Computed values

RbCs6SiAs7S15 (space group P-1, triclinic) by HSE => calculated least direct gap 2.42 eV
Ni2Co2Fe (space group Cmmm, orthorhombic) by r²SCAN => density 8.89 g/cm³, energy above competing phases 33 meV/atom, cohesive energy 4.76 eV/atom, states at Fermi level 0.51 per eV per atom
CdAs4 (space group P21/c) by r²SCAN => magnetic moment 0.0 μB per atom
PdBi2O4 (space group P4/ncc, tetragonal) by r²SCAN => shear modulus 22 GPa, Young's modulus 59 GPa
Co4TaHf2ScSb4 (space group P-42m, tetragonal) by r²SCAN => formation energy -0.6 eV per atom
TiAlSbO6 (space group Pnc2, orthorhombic), (0 1 3) surface by r²SCAN => surface energy 1.5 J/m²
ScY2Si2 (space group Immm, orthorhombic), interstitial N atom (N_i) by r²SCAN => binding energy of one added N atom 2.03 eV, volume that one added N atom takes up 8.9 Å³, change of the cell's net moment with one N atom added 1.37 μB
Bi2NiTb5 (space group Pnma, orthorhombic) by r²SCAN => formation energy -0.7 eV per atom
RhCr2O6 (space group P4_2/mnm, tetragonal) by r²SCAN => magnetic moment 0.3 μB per atom
In2Ca5O6 (space group R-3m, rhombohedral) by r²SCAN => density 4.36 g/cm³, energy above competing phases 72 meV/atom, cohesive energy 5.13 eV/atom
Hf7AgGa2 (space group P4/mmm), (100) surface by r²SCAN => surface energy 1.9 J/m²
CuNi2Y2LaSi5S (space group Pmmn, orthorhombic) by r²SCAN => magnetic moment 0.0 μB per atom
Cu4PdY (space group F-43m, cubic) by r²SCAN => magnetic moment 0.0 μB per atom
Cu4K3RbSe4 (space group P-3m1, trigonal) by HSE => calculated least direct gap 1.37 eV, calculated band gap with spin-orbit coupling 1.33 eV
Sc7Ga(AsO4)8 (space group I-42m) by G0W0 with spin-orbit coupling => calculated band gap 6.2 eV
CsTa28Nb16Bi8 (space group P4/mmm) by r²SCAN => volume 22 Å³ per atom